Compound & Symmetry & System & Theory & Remark & avg. phonon-defect scattering rate (ΔM only, f = 0.5 THz) [ns⁻¹] & avg. phonon-defect scattering rate (ΔM only, f = 1 THz) [ns⁻¹] & avg. phonon-defect scattering rate (ΔM only, f = 1.5 THz) [ns⁻¹] & avg. phonon-defect scattering rate (ΔM only, f = 2 THz) [ns⁻¹] & avg. phonon-defect scattering rate (ΔM only, f = 3 THz) [ns⁻¹] & avg. phonon-defect scattering rate (ΔM only, f = 4 THz) [ns⁻¹] \\
\hline
GaInO₄Zn & #160 & substitutional Ag on the Ga site, modeled as ordered, uncharged defects at 1E20/cm³ & HSE06 (partly with r2SCAN force constants) + T-matrix and Boltzmann transport & the same calculation in r2SCAN missed its lab check; the real, disordered material conducts heat much less well & 0.0017 & 0.028 & 0.17 & 0.49 & 0.90 & 12 \\